First-principles data

r²SCAN gives the (10-11) surface of PtAg [R-3m] (9.6 Å film) a surface energy of 1.4 J/m2.
SevenNet-l3i5 (machine-learned potential) predicts that Mo2C [I4/mcm] has a volume of 12 Å³/atom.
r²SCAN gives V2SnPtS7Te [Cm] a net magnetic moment of 0.2 μB/atom.
GGA-PBEsol predicts that In5Ga2AsSb6 [Cm] has a bulk modulus of 46 GPa.
r²SCAN gives Sc6MoAs2 [P-62m] a density of states within about 0.4 eV of the Fermi level of 0.659 states/eV per atom.
GGA-PBEsol gives neutral V_Au (site 3 of 6) in SrAu10Zn2 [P-1] (26-atom cell, chemical potentials of the pure elements) a formation energy of 0.8 eV.
LDA predicts that Hg_Al (site 2 of 2) in D022 vanadium trialuminide [I4/mmm] (1 out of 27) has a density of states within about 0.4 eV of the Fermi level of 0.349 states/eV per atom.
r²SCAN predicts that neutral V_Ni (site 1 of 2) in NbNi2 [P63/mmc] (periodic cell with 36 atoms) has a density of states within about 0.4 eV of the Fermi level of 1.257 states/eV per atom.